Computed values

* Ru at the fcc Cu Σ13(320)[001] STGB, substitutional at Cu site, 1.45 solute atoms/nm²: r2SCAN + Landauer transport (remark: this method missed its lab check on pure metals' clean boundaries; what a magnetic solute adds depends strongly on the functional; the functionals differ on the solute's moment; may not be converged) segregation-induced change in GB specific resistance 0.172 fΩ m², resistance–area product (RA) 0.289 fΩ m², average reflection probability R 25.2 %, G/A (Landauer) 0.8716 ×10¹⁵ S/m²
* C54 TiSi$_{2}$ (131) twin boundary with Co substituting for Ti, 1.37 solute atoms per nm², axes named a < b < c: PBEsol + Landauer transport (remark: the same calculation in r2SCAN missed its lab check on pure metals' clean boundaries; may not be converged) segregation-induced change in GB specific resistance 0.080 fΩ m², resistance–area product (RA) 2.00 fΩ m², average reflection probability R 55.5 %, G/A (Landauer) 0.2776 ×10¹⁵ S/m²